According to GGA-PBEsol, monoclinic La2FeAlO6 in C2/m (+1% (001) biaxial strain) (remark: doubtful) has a conduction-band effective mass of 2.01 m_e.
At the rev-vdW-DF2 level, orthorhombic CdPbMg2O4 in Pmm2 shows a conduction-band effective mass of 0.51 m_e.
According to HSE, cubic KMnCl3 (P = 2 GPa) (remark: doubtful) has a conduction-band effective mass of 0.34 m_e.
According to rev-vdW-DF2, SbS2 in C2/m has a conduction-band effective mass of 0.25 m_e.
At the rev-vdW-DF2 level, Mo3S3Se2Te in Cm (remark: doubtful) shows a conduction-band effective mass of 0.62 m_e.
At the r²SCAN level, HgZnSeTe in P1 (P1 order with 58% unlike pairs) shows a conduction-band effective mass of 0.04 m_e.
According to GGA-PBEsol, monoclinic CsIBr in C2/m (100% unlike-species pairs, C2/m ordering) (remark: doubtful) has a conduction-band effective mass of 3.20 m_e.
At the r²SCAN level, Al5Ga3P6Sb2 in Cm shows a conduction-band effective mass of 0.21 m_e.
According to HSE, tetragonal Cs2PbF2I4 in I4/mmm has a conduction-band effective mass of 0.49 m_e.
According to GGA-PBEsol, monoclinic Ag2AlBiO4 in P2/m has a conduction-band effective mass of 0.62 m_e.
According to GGA-PBEsol, tetragonal ordered AlP0.5Sb0.5 in I-42d (-1.6% uniaxial deformation along [100]) has a conduction-band effective mass of 0.34 m_e.
At the optB88-vdW level, triclinic CH8N4O4Se in P-1 shows a conduction-band effective mass of 1.00 m_e.
At the GGA-PBEsol level, hexagonal K2NaP in P6_3/mmc shows a conduction-band effective mass of 0.13 m_e.
According to vdW-DF2, NaCdI3 in R-3 (-2% biaxial strain in the (0001) plane) has a conduction-band effective mass of 0.25 m_e.
At the N12 level, tetragonal SO3 in P-42_1c (P = 4 GPa) shows a conduction-band effective mass of 0.84 m_e.
At the r²SCAN level, AgBaCoH6 in F-43m shows a conduction-band effective mass of 1.11 m_e.
At the r²SCAN level, cubic Pb2CdSeO6 in Fm-3m shows a conduction-band effective mass of 0.34 m_e.
At the rVV10 level, C6Cl4S4 in P21/c shows a conduction-band effective mass of 1.51 m_e.
At the LDA level, triclinic C16H2Br2F10N4 in P-1 (P = 4 GPa) (remark: doubtful) shows a conduction-band effective mass of 4.67 m_e.
According to GGA-PBEsol, rhombohedral MgPb3SnTe5 in R3m (remark: doubtful) has a conduction-band effective mass of 0.17 m_e.
At the rev-vdW-DF2 level, triclinic C11H8BrN3O in P-1 (remark: doubtful) shows a conduction-band effective mass of 3.33 m_e.
According to TASK, LuAlB2O6 in R-3 has a conduction-band effective mass of 1.37 m_e.
According to rev-vdW-DF2, InAlO3 in R3c (-0.5% biaxial strain in the (0001) plane) has a conduction-band effective mass of 0.30 m_e.
At the r²SCAN level, beta-Be3N2 (+1.5% (0001) biaxial strain) shows a conduction-band effective mass of 0.35 m_e.